DFT results

Calculations on TaNbPd₄ (Cmmm) (+2% (001) biaxial strain) with DFT (r2SCAN) yield a largest Nb–ligand distance in the first coordination shell of 2.907 Å and a strain along the (001) plane normal of -1.379 %.
Calculations on K3SiBr7 (P4/mbm) with DFT-PBEsol yield a volume per atom of 31.9 Å³ per atom.
With DFT-PBEsol, we obtain for Ag₈Al₃Ga₃ (Pm) (29% unlike-species pairs, Pm ordering) a heat of formation of -0.05 eV per atom.
With DFT-PBEsol, we obtain for NbRu₅RhAl₅ (I-4m2) a heat of formation of -0.73 eV per atom.